- bare α-Al2O3(0001), Si atom (bonded to H and 3 N) of intact adsorbed SiH(NMe2)3, coverage 0.73 per nm²: PBEsol ΔSCF on r2SCAN+rVV10 geometries (remark: not checked against measurements) core-level Si 2p3/2 binding-energy shift (relative to Si bonded to H and 3 N in gaseous SiH(NMe2)3) 1.78 eV
- dehydrated amorphous SiO2 with strained, exposed Si sites and 1.4 free OH/nm², Si atom (bonded to O and 3 C) of intact adsorbed SiMe3(OMe), coverage 0.69 per nm²: HSE06 ΔSCF on r2SCAN+rVV10 geometries (remark: not checked against measurements; one small patch, and a learned potential made the glass; the surface is metastable, as it has a lower form) core-level Si 2p3/2 binding-energy shift (relative to Si bonded to O and 3 C in gaseous SiMe3(OMe)) 1.54 eV